Crystal	Case	Functional	Remark	Interatomic distance from Sn averaged over its first nearest neighbors (1NN) [Å]	Deviation of the tin position from the ideal site [Å]	mag. moment/dopant [μ_B]	Mean NN distance dNN of the replaced atom (undoped host) [Å]	⟨Δa/a⟩ expected on full cell relaxation [%]	Strain along the c axis if the cell were allowed to relax [%]
Sn-substituted 2H-WSe2 (P63/mmc, 4.17% of W replaced, N_Sn = 6.7×10²⁰ cm⁻³)	layered bulk crystal, neutral dopants repeated periodically, lattice constants of the undoped crystal (r2SCAN+rVV10), site symmetry -6m2	r2SCAN+rVV10	not checked against measurements; another form is close in energy, and other methods may prefer it	2.660	0.00	2	2.533	0.404	-0.280